First-principles data

gas-phase dissociative ionization e⁻ + IrMe → Ir⁺ + CH3 + 2 e⁻
functional: ωB97M-V//ωB97X-D3(BJ)
remark: not checked against measurements; a ground state's spin is unsure
thermochemical threshold energy at 0 K: 11.71 eV

polar o-ZrO2 with 6.25% of the cations replaced by Ce, (001) film, biaxial strain ε = +1%, one quasi-random cation arrangement in a Zr30Ce2O64 cell
functional: r²SCAN+rVV10
mean Bader charge of Ce: 2.41 e
mean Bader charge of Zr: 2.69 e
mean Bader charge of O: -1.34 e

gaseous NHSiMe3, name: trimethylsilylaminyl radical
functional: ωB97X-D3(BJ)
zero-point energy: 3.363 eV

an O vacancy near the interface of amorphous SiO2 on amorphous InGaZnO4 (model 2), 0.5 Å into the amorphous InGaZnO4 from interface 1, at a site bonded to 1 In + 1 Si + 1 Zn, Fermi level at the VBM of amorphous InGaZnO4, against O2 molecules
functional: r2SCAN
remark: one site in one model; includes a wider rearrangement of the stack; not converged with the cell's size; not checked against measurements
formation energy (charge +1): 3.37 eV
formation energy (charge 0): 5.04 eV